Computed values

Bi$_2$Sn$_2$Te$_5$ in #164 by G0W0@HSE06 with spin-orbit coupling => inversion energy by G0W0 (negative if inverted) 0.07 eV, margin of the class by G0W0 0.07 eV
Ga$_2$S$_2$Te in #109 by G0W0@HSE06 with spin-orbit coupling => inversion energy by G0W0 (negative if inverted) 3.63 eV
As$_2$In$_2$ORb$_2$ in #12 by G0W0@HSE06 with spin-orbit coupling => inversion energy by G0W0 (negative if inverted) 1.98 eV, margin of the class by G0W0 1.98 eV
AsInPt$_5$ in #123 by G0W0@HSE06 with spin-orbit coupling => inversion energy by G0W0 (negative if inverted) -2.67 eV, margin of the class by G0W0 1.04 eV
GeIn$_2$S in #122 by G0W0@HSE06 with spin-orbit coupling => inversion energy by G0W0 (negative if inverted) 0.81 eV, margin of the class by G0W0 0.81 eV
ZB AsIn by G0W0@HSE06 with spin-orbit coupling => inversion energy by G0W0 (negative if inverted) 0.39 eV, margin of the class by G0W0 0.39 eV
arsenopyrite-type RuSbTe by G0W0@HSE06 with spin-orbit coupling => inversion energy by G0W0 (negative if inverted) 1.22 eV, margin of the class by G0W0 1.22 eV
As$_2$Hg in #164 by G0W0@HSE06 with spin-orbit coupling => inversion energy by G0W0 (negative if inverted) 1.83 eV, margin of the class by G0W0 1.83 eV